First-principles data

According to DFT-r2SCAN, 119Sn Mössbauer spectroscopy of In₃Ga₂Sn₂ (C2/m) has an isomer shift (IS) at the Sn site relative to CaSnO₃ or SnO₂ of 2.49 mm/s, a tin quadrupole splitting Δ of -0.50 mm/s, a main component Vzz of the EFG tensor at Sn of 5.47 ×10²¹ V/m² and a η of the EFG at Sn of 0.81.
At the DFT-r2SCAN level, 119Sn Mössbauer spectroscopy of BaAu₂GaSn (P4/nmm) shows an isomer shift (IS) at the Sn site relative to CaSnO₃ or SnO₂ of 2.01 mm/s, a tin quadrupole splitting Δ of -0.49 mm/s, a main component Vzz of the EFG tensor at Sn of 5.86 ×10²¹ V/m² and a η of the EFG at Sn of 0.00.
At the DFT-r2SCAN level, the 119Sn Mössbauer spectrum of Ag5Sn (C2) shows an isomer shift (IS) at the Sn site relative to CaSnO₃ or SnO₂ of 2.05 mm/s, a tin quadrupole splitting Δ of 0.13 mm/s, a main component Vzz of the EFG tensor at Sn of -1.51 ×10²¹ V/m² and a η of the EFG at Sn of 0.19.
At the DFT-r2SCAN level, 119Sn Mössbauer spectroscopy of Rb₃Tl₃SnO₈ (R3̄m) shows an isomer shift (IS) at the Sn site relative to CaSnO₃ or SnO₂ of 0.34 mm/s, a tin quadrupole splitting Δ of -0.44 mm/s, a main component Vzz of the EFG tensor at Sn of 5.32 ×10²¹ V/m² and a η of the EFG at Sn of 0.00.
According to DFT-r2SCAN, 119Sn Mössbauer spectroscopy of Tb₂Ni₂Sn (P4/mbm) has an isomer shift (IS) at the Sn site relative to CaSnO₃ or SnO₂ of 1.76 mm/s, a tin quadrupole splitting Δ of -0.80 mm/s, a main component Vzz of the EFG tensor at Sn of 9.71 ×10²¹ V/m² and a η of the EFG at Sn of 0.00.
At the DFT-r2SCAN level, 119Sn Mössbauer spectroscopy of LaMgPd₄Sn₂ (R3̄m) shows an isomer shift (IS) at the Sn site relative to CaSnO₃ or SnO₂ of 1.59 mm/s, a tin quadrupole splitting Δ of -0.31 mm/s, a main component Vzz of the EFG tensor at Sn of 3.72 ×10²¹ V/m² and a η of the EFG at Sn of 0.00.
According to r2SCAN+rVV10, 119Sn Mössbauer spectroscopy of Bi₂Sn₂Se₅ (P3̄m1) has an isomer shift (IS) at the Sn site relative to CaSnO₃ or SnO₂ of 3.72 mm/s, a tin quadrupole splitting Δ of 0.01 mm/s, a main component Vzz of the EFG tensor at Sn of -0.141 ×10²¹ V/m² and a η of the EFG at Sn of 0.00.
According to r2SCAN+rVV10, 119Sn Mössbauer spectroscopy of Cs₂CdSnCl₆ (Fm3̄m) has an isomer shift (IS) at the Sn site relative to CaSnO₃ or SnO₂ of 4.29 mm/s and a tin quadrupole splitting Δ of 0.00 mm/s.
According to DFT-r2SCAN, 119Sn Mössbauer spectroscopy of TmSnGe (Cmcm) has an isomer shift (IS) at the Sn site relative to CaSnO₃ or SnO₂ of 2.07 mm/s, a tin quadrupole splitting Δ of 1.34 mm/s, a main component Vzz of the EFG tensor at Sn of -16.2 ×10²¹ V/m² and a η of the EFG at Sn of 0.13.
At the DFT-r2SCAN level, 119Sn Mössbauer spectroscopy of Sc₆Ag₅Sn (Immm) shows an isomer shift (IS) at the Sn site relative to CaSnO₃ or SnO₂ of 1.83 mm/s, a tin quadrupole splitting Δ of 0.14 mm/s, a main component Vzz of the EFG tensor at Sn of -1.56 ×10²¹ V/m² and a η of the EFG at Sn of 0.81.
According to DFT-r2SCAN, 119Sn Mössbauer spectroscopy of C1b MnPtSn has an isomer shift (IS) at the Sn site relative to CaSnO₃ or SnO₂ of 1.61 mm/s and a tin quadrupole splitting Δ of 0.00 mm/s.
At the DFT-r2SCAN level, the 119Sn Mössbauer spectrum of Ba2SnS3F2 (Pnma) shows an isomer shift (IS) at the Sn site relative to CaSnO₃ or SnO₂ of 1.34 mm/s, a tin quadrupole splitting Δ of 1.43 mm/s, a main component Vzz of the EFG tensor at Sn of -17.2 ×10²¹ V/m² and a η of the EFG at Sn of 0.14.